Crystal; Symmetry; Case; Functional; Remark; Result
YSc2S3; P-3m1; neutral H in an interstitial position (H_i), 24 atoms per supercell; DFT-r2SCAN; -; density of states within about 0.4 eV of the Fermi energy 0.458 states/eV per atom
In2S; P21/m; -; DFT-r2SCAN; -; "density of states within about 0.4 eV of the Fermi energy 0.209 states/eV per atom; isotropic shear modulus μ (Hill approximation) 22.94 GPa; VRH-averaged elastic modulus E 58.38 GPa; νH 0.272; polycrystalline longitudinal elastic wave velocity vl 3.537 km s⁻¹; transverse sound velocity vt of the polycrystalline aggregate 1.979 km s⁻¹"
Co2NiCuAl4; Amm2; neutral missing Al atom (V_Al) (site 2 of 2), 32 atoms per supercell; DFT-r2SCAN; -; density of states within about 0.4 eV of the Fermi energy 0.528 states/eV per atom
Pd11SiIn4; Cm; close dopant pair; DFT-r2SCAN; -; density of states within about 0.4 eV of the Fermi energy 0.347 states/eV per atom
Zr4Se3S; I4mm; -; SOGGA; -; density of states within about 0.4 eV of the Fermi energy 0.584 states/eV per atom
BaMg2AgGa; I4mm; -; DFT (LDA); -; density of states within about 0.4 eV of the Fermi energy 0.671 states/eV per atom
WTiO4; I-4m2; F-for-O substitution (F_O) (next to 2 Ti and 1 W), 25% F doping; BLYP; -; density of states within about 0.4 eV of the Fermi energy 0.392 states/eV per atom
YZn12; C2/m; Au substituting for Zn (site 3 of 3), 1 in 24; SOGGA; -; density of states within about 0.4 eV of the Fermi energy 0.239 states/eV per atom
KLiTiCrSe4; P2/m; -; DFT-PBEsol; -; "density of states within about 0.4 eV of the Fermi energy 0.413 states/eV per atom; spin polarization P close to the Fermi level 66.64 %; maximum local spin moment 2.807 μB"
pyrochlore Y2V2O7; -; Mg-for-vanadium substitution (Mg_V), substituted fraction x = 1/8; DFT-HSE06; doubtful: the run may have ended in a false, metastable or unconverged electronic or spin state; "density of states within about 0.4 eV of the Fermi energy 0.075 states/eV per atom; spin polarization P close to the Fermi level 100 %"
Mn3Fe2Ge3; P63/mcm; -; DFT-r2SCAN; -; "density of states within about 0.4 eV of the Fermi energy 0.474 states/eV per atom; spin polarization P close to the Fermi level -33.38 %; maximum local spin moment 3.383 μB"
Ta4AlC3; P63/mmc; F substituting for C (site 2 of 2), 4.17% F; DFT-HSE06; -; density of states within about 0.4 eV of the Fermi energy 0.251 states/eV per atom